Computed values

α-quartz SiO2, (As_Si + Ge_Si) complex, charge 0, spin 1/2, about C1 symmetry, nucleus: O with 2 Si at 1.60 Å, 4.22 Å from the atom with the most spin | r²SCAN on HSE06 geometries (remark: this charge is never the stable one) | quadrupole coupling eQVzz/h of ¹⁷O -4.79 MHz | net spin on the atom (in its Voronoi cell) 0.013 electrons
α-Al2O3, (C_Al + N_O) complex, charge -1, spin 1/2, about C1 symmetry, nucleus: O with 1 C at 1.44 Å and 3 Al at 1.94 to 2.13 Å, 1.44 Å from the atom with the most spin | r²SCAN on HSE06 geometries (remark: this charge is never the stable one) | quadrupole coupling eQVzz/h of ¹⁷O -8.65 MHz | net spin on the atom (in its Voronoi cell) 0.053 electrons